Simulation summary

[PET-OMat-S (machine-learned potential)] Br4 Cs5 H1 (No. 139), (110) slab, film thickness 10.7 Å: E_surf = 0.1 J m-2
[DFT (r2SCAN)] As3 Ga1 In3 P1 (No. 8), (010) slab, film thickness 4.2 Å: E_surf = 0.5 J m-2
[DFT (r2SCAN)] Al3 Zr2 (No. 83), (110) slab, film thickness 14.0 Å: E_surf = 2.2 J m-2
[DFT (r2SCAN)] Au1 Mg1 Pd1 Zn1 (No. 216), (110) slab, film thickness 13.3 Å: E_surf = 1.1 J m-2
[DFT-PBEsol] Sb2 Si1 Zn1 (No. 122), (110) slab, film thickness 8.5 Å: E_surf = 0.6 J m-2
[DFT-PBEsol] Mn1 Rh4 Ti5 (No. 123), (110) slab, film thickness 6.3 Å: E_surf = 2.3 J m-2
[MACE-MPA-0 (machine-learned potential)] Co3 Fe1 Pd2 (No. 164), (101̄0) slab, film thickness 9.1 Å: E_surf = 1.8 J m-2
[HSE03] Sc2Ge (P4/nmm), (001) surface, 14.8 Å film (remark: doubtful: it includes the strain energy of another functional's geometry): E_surf = 1.0 J m-2
[hybrid DFT (HSE06)] Au2 In1 (No. 36), (100) slab, film thickness 8.8 Å (remark: doubtful: it includes the strain energy of another functional's geometry): E_surf = 0.6 J m-2
[DFT (r2SCAN)] Ba1 F5 I1 Pb2 (No. 129), (100) slab, film thickness 12.0 Å (remark: doubtful: it includes the strain energy of another functional's geometry): E_surf = 0.5 J m-2
[hybrid DFT (HSE06)] Al6 Cu1 Ni1 Pt2 (No. 8), (010) slab, film thickness 6.2 Å (remark: doubtful: it includes the strain energy of another functional's geometry): E_surf = 1.5 J m-2
[PET-OMat-S+D3(BJ) (machine-learned potential)] Cl6 Ge1 Rb1 Sc1 (No. 149), (112̄0) slab, film thickness 10.0 Å: E_surf = 0.2 J m-2
[DFT-PBEsol] Ba2 Ni1 O4 (No. 139), (001) slab, film thickness 12.9 Å: E_surf = 0.3 J m-2
[DFT (r2SCAN)] C3 Ti2 Zr1 (No. 139), (110) slab, film thickness 4.4 Å: E_surf = 1.7 J m-2
[PET-OMat-S (machine-learned potential)] Ti2Pt3Cu3 (R32), (10-10) surface, 6.1 Å film: E_surf = 1.7 J m-2
[MACE-MPA-0+D3(BJ) (machine-learned potential)] strontium sulfite (No. 11), (010) slab, film thickness 10.5 Å: E_surf = 0.7 J m-2
[hybrid DFT (HSE06)] stannite Cu2HgGeS4 (I-42m), (100) surface, 5.5 Å film (remark: doubtful: it includes the strain energy of another functional's geometry): E_surf = 0.6 J m-2
[HISS] C1 Nb1 Ti2 (No. 12), (110) slab, film thickness 10.3 Å (remark: doubtful: it includes the strain energy of another functional's geometry): E_surf = 2.5 J m-2
[hybrid DFT (HSE06)] Ca1 Ir1 Ni1 P2 (No. 119), (100) slab, film thickness 3.9 Å (remark: doubtful: it includes the strain energy of another functional's geometry): E_surf = 1.0 J m-2
[hybrid DFT (HSE06)] In3 Ni1 Rh2 Y3 (No. 189), (101̄0) slab, film thickness 19.3 Å (remark: doubtful: it includes the strain energy of another functional's geometry): E_surf = 1.4 J m-2
[DFT (LDA)] Mg2C3 (C2/m), (100) surface, 18.6 Å film (remark: doubtful: it includes the strain energy of another functional's geometry): E_surf = 2.0 J m-2
[DFT (r2SCAN)] PtNi4Cu4 (I4/mmm), (110) surface, 10.7 Å film: E_surf = 2.1 J m-2
[r²SCAN+rVV10] Mo1 Ta7 (No. 139), (100) slab, film thickness 6.9 Å: E_surf = 2.9 J m-2
[optB86b-vdW] Ir1 Mg6 Pd2 (No. 164), (0001) slab, film thickness 8.5 Å (remark: doubtful: it includes the strain energy of another functional's geometry): E_surf = 1.1 J m-2